Calculated properties

compound	space group	system	functional	remark	smallest-magnitude principal value of the ⁷⁵As hyperfine tensor [MHz]	⁷⁵As hyperfine principal component A2 (ordered by magnitude) [MHz]	principal HFCC A(⁷⁵As), greatest in magnitude [MHz]
4H-SiC	P63mc	As on Si's site next to a vacancy of Si, 4H polytype, charge -2, spin 1/2, on the quasi-cubic site of Si and the quasi-cubic site of Si, about C1 symmetry, nucleus: As with 4 C at 1.81 to 1.96 Å, part of the defect, 4.87 Å from the atom with the most spin	HSE06	the isotropic part lacks core polarization; in a test radical the isotropic part was over 25% off the all-electron value	2.19	2.47	4.50
zinc-blende GaAs	F-43m	O on As's site next to a vacancy of Ga, charge -1, spin 1/2, about Cs symmetry, nucleus: As with 4 Ga at 2.45 to 2.50 Å, 4.17 Å from the atom with the most spin, mean of 2 alike	HSE06	the isotropic part lacks core polarization; in a test radical the isotropic part was over 25% off the all-electron value	3.73	4.72	51.0